r²SCAN gives an As dangling bond (backed by one As, one Ga and one In) with added SH near the interface of Al2O3 on As-terminated In0.5Ga0.5As(001) (0.9 Å into the In0.5Ga0.5As from interface 1, the upper As-terminated (001) face of In0.5Ga0.5As against Al2O3) (remark: one site in one model; the site was built around H, so may be tight; a lower structure may be missing; the passivant also bonds to other atoms; not checked against measurements) an E_bind (> 0 for bound) with respect to free SH•, EF at VBM(In0.5Ga0.5As) of 2.18 eV, a binding energy (positive if bound) relative to a free SH radical, Fermi level at mid-gap of In0.5Ga0.5As of 2.08 eV and an Eb(SH) relative to the isolated SH radical, Eb > 0 if bound, EF = EC of In0.5Ga0.5As of 1.98 eV. r²SCAN gives near-interface Ga dangling bond (N3 backbonds) + SH, SiO2 on polar Al0.25Ga0.75N (cation-polar (0001) Al0.25Ga0.75N/SiO2 interface #1, site 0.6 Å into Al0.25Ga0.75N) (remark: one site in one model; the site was built around H, so may be tight; a lower structure may be missing; the passivant also bonds to other atoms; the passivant doesn't stay bonded at the defect; the defect moves or rebonds away from this site; its depth differs with its charge; not checked against measurements) an EB vs. free SH radical, positive if bound, constant charge +1 of 1.11 eV. HISS predicts that a C dangling bond (backed by three Si) with added SH near the interface of Al2O3 on 4H-SiC(0001) (in the 4H-SiC, 1.1 Å away from interface 2 with Al2O3, C face (000-1)) (remark: one site in one model; the site was built around H, so may be tight; a lower structure may be missing; the passivant also bonds to other atoms; a nearby site is lower; a lower state of another sort isn't counted; its depth differs with its charge; not checked against measurements) has an EB vs. free SH radical, positive if bound, constant charge 0 of -0.28 eV, a binding energy (positive if bound) relative to a free SH radical (Fermi level at the VBM of 4H-SiC) of -0.28 eV and a binding energy (positive if bound) relative to a free SH radical (Fermi level at mid-gap of 4H-SiC) of -0.41 eV.